Simulation summary

formula	symmetry	theory	result
PdSi	P4/nmm	DFT (r2SCAN)	unscreened plasma energy of free electrons 5.43 eV; least unscreened plasma energy over polarisations 5.15 eV; lowest plasmon 20.32 eV; sunlight absorbed by an opaque piece 45 %; daylight through a 10 nm film 25 %; width of hyperbolic range 0.00 eV
Zr4PtN2	Cmcm	DFT (r2SCAN)	unscreened plasma energy of free electrons 3.63 eV; least unscreened plasma energy over polarisations 2.50 eV; lowest plasmon 15.28 eV; sunlight absorbed by an opaque piece 44 %; daylight through a 10 nm film 30 %; width of hyperbolic range 0.00 eV
ZnIn8Sn2	C2/m	DFT (r2SCAN)	unscreened plasma energy of free electrons 8.04 eV; least unscreened plasma energy over polarisations 7.48 eV; lowest plasmon 11.49 eV; plasmonic quality −ε1/ε2 at 633 nm 1.9; sunlight absorbed by an opaque piece 12 %; daylight through a 10 nm film 13 %
Hf4PSe5	C2/m	DFT (r2SCAN)	unscreened plasma energy of free electrons 2.78 eV; least unscreened plasma energy over polarisations 1.53 eV; lowest plasmon 1.12 eV; width of clear window above plasmon 0.00 eV; sunlight absorbed by an opaque piece 57 %; daylight through a 10 nm film 30 %
Mn	Im-3m	DFT (r2SCAN)	unscreened plasma energy of free electrons 5.94 eV; lowest plasmon 6.32 eV; sunlight absorbed by an opaque piece 47 %; daylight through a 10 nm film 44 %; mean interband ε2 from 800 to 2500 nm 4.6
SrCaCuGeSi2	Fmmm	DFT (r2SCAN)	unscreened plasma energy of free electrons 1.99 eV; least unscreened plasma energy over polarisations 1.50 eV; lowest plasmon 13.57 eV; sunlight absorbed by an opaque piece 59 %; daylight through a 10 nm film 26 %; width of hyperbolic range 0.00 eV
Ba4SrIn5Sn	P-6m2	DFT (r2SCAN)	unscreened plasma energy of free electrons 1.93 eV; least unscreened plasma energy over polarisations 1.59 eV; lowest plasmon 9.71 eV; plasmonic quality −ε1/ε2 at 633 nm 0.08; sunlight absorbed by an opaque piece 46 %; daylight through a 10 nm film 26 %
Pd4AgTe	P2_1/m	DFT (r2SCAN)	unscreened plasma energy of free electrons 3.66 eV; least unscreened plasma energy over polarisations 3.08 eV; plasmonic quality −ε1/ε2 at 633 nm 0.32; sunlight absorbed by an opaque piece 39 %; daylight through a 10 nm film 28 %; width of hyperbolic range 0.00 eV
RhPt3Al2	Pmc2_1	DFT (r2SCAN)	unscreened plasma energy of free electrons 3.38 eV; least unscreened plasma energy over polarisations 2.92 eV; lowest plasmon 21.73 eV; plasmonic quality −ε1/ε2 at 633 nm 0.12; sunlight absorbed by an opaque piece 39 %; daylight through a 10 nm film 21 %
LaPt2Al4Si	P4/nmm	DFT (r2SCAN)	unscreened plasma energy of free electrons 4.73 eV; least unscreened plasma energy over polarisations 3.24 eV; lowest plasmon 15.90 eV; plasmonic quality −ε1/ε2 at 633 nm 0.01; sunlight absorbed by an opaque piece 40 %; daylight through a 10 nm film 33 %
Ca3NiPd	P2_1/m	DFT (r2SCAN)	unscreened plasma energy of free electrons 2.63 eV; least unscreened plasma energy over polarisations 2.42 eV; lowest plasmon 7.12 eV; plasmonic quality −ε1/ε2 at 633 nm 0.63; sunlight absorbed by an opaque piece 40 %; daylight through a 10 nm film 41 %
In5Sn	C2/m	DFT (r2SCAN)	unscreened plasma energy of free electrons 9.00 eV; least unscreened plasma energy over polarisations 8.44 eV; lowest plasmon 11.56 eV; plasmonic quality −ε1/ε2 at 633 nm 1.2; sunlight absorbed by an opaque piece 15 %; daylight through a 10 nm film 12 %
Na2In3Ge	Cm	DFT (r2SCAN)	unscreened plasma energy of free electrons 3.72 eV; least unscreened plasma energy over polarisations 3.15 eV; lowest plasmon 11.36 eV; sunlight absorbed by an opaque piece 47 %; daylight through a 10 nm film 17 %; width of hyperbolic range 0.00 eV
SrCuAgSi2	I-4m2	DFT (r2SCAN)	unscreened plasma energy of free electrons 5.52 eV; least unscreened plasma energy over polarisations 5.18 eV; lowest plasmon 14.15 eV; sunlight absorbed by an opaque piece 46 %; daylight through a 10 nm film 43 %; width of hyperbolic range 0.00 eV
BaCaInGa	F-43m	DFT (r2SCAN)	unscreened plasma energy of free electrons 3.86 eV; lowest plasmon 9.95 eV; plasmonic quality −ε1/ε2 at 633 nm 0.66; sunlight absorbed by an opaque piece 33 %; daylight through a 10 nm film 33 %; mean interband ε2 from 800 to 2500 nm 28
ScNbFe2	Fm-3m	DFT (r2SCAN)	unscreened plasma energy of free electrons 3.33 eV; lowest plasmon 11.15 eV; sunlight absorbed by an opaque piece 40 %; daylight through a 10 nm film 18 %; mean interband ε2 from 800 to 2500 nm 44
Ta4ZnSi	I422	DFT (r2SCAN)	unscreened plasma energy of free electrons 3.94 eV; least unscreened plasma energy over polarisations 3.28 eV; lowest plasmon 20.32 eV; sunlight absorbed by an opaque piece 45 %; daylight through a 10 nm film 21 %; width of hyperbolic range 0.00 eV
Au8InAl2	C2/m	DFT (r2SCAN)	unscreened plasma energy of free electrons 6.41 eV; least unscreened plasma energy over polarisations 5.84 eV; plasmonic quality −ε1/ε2 at 633 nm 1.0; sunlight absorbed by an opaque piece 25 %; daylight through a 10 nm film 25 %; width of hyperbolic range 0.00 eV
Ti2Zn2Al7	C2/m	DFT (r2SCAN)	unscreened plasma energy of free electrons 4.25 eV; least unscreened plasma energy over polarisations 3.04 eV; lowest plasmon 15.88 eV; sunlight absorbed by an opaque piece 40 %; daylight through a 10 nm film 18 %; width of hyperbolic range 0.00 eV
WCrB2	Amm2	DFT (r2SCAN)	unscreened plasma energy of free electrons 3.62 eV; least unscreened plasma energy over polarisations 3.33 eV; sunlight absorbed by an opaque piece 41 %; daylight through a 10 nm film 20 %; width of hyperbolic range 0.00 eV; mean interband ε2 from 800 to 2500 nm 50
TaFe2Ir	P4/mmm	DFT (r2SCAN)	unscreened plasma energy of free electrons 5.20 eV; least unscreened plasma energy over polarisations 5.12 eV; lowest plasmon 15.75 eV; sunlight absorbed by an opaque piece 39 %; daylight through a 10 nm film 16 %; width of hyperbolic range 0.00 eV
YPt2In3	P6/mmm	DFT (r2SCAN)	unscreened plasma energy of free electrons 5.61 eV; least unscreened plasma energy over polarisations 5.48 eV; lowest plasmon 12.14 eV; plasmonic quality −ε1/ε2 at 633 nm 0.00; sunlight absorbed by an opaque piece 40 %; daylight through a 10 nm film 32 %
SrRuP	P4/nmm	r2SCAN+rVV10	unscreened plasma energy of free electrons 2.79 eV; least unscreened plasma energy over polarisations 2.10 eV; lowest plasmon 9.67 eV; sunlight absorbed by an opaque piece 55 %; daylight through a 10 nm film 41 %; width of hyperbolic range 0.00 eV
Mg12PdCu6	Im-3	DFT (r2SCAN)	unscreened plasma energy of free electrons 4.87 eV; lowest plasmon 10.90 eV; plasmonic quality −ε1/ε2 at 633 nm 1.7; sunlight absorbed by an opaque piece 18 %; daylight through a 10 nm film 24 %; mean interband ε2 from 800 to 2500 nm 72